Computed values

r²SCAN gives the (1-10) face of Gd2Mo4O15 (P-1) (outermost layer O, subsurface Gd and O) an outward relaxation of surface O atoms relative to the slab center of -0.10 Å.
r2SCAN+U gives the (100) face of Ni5O8 (C2/m) (outermost layer Ni, subsurface 4 O) a calculated band gap at the surface of 1.15 eV.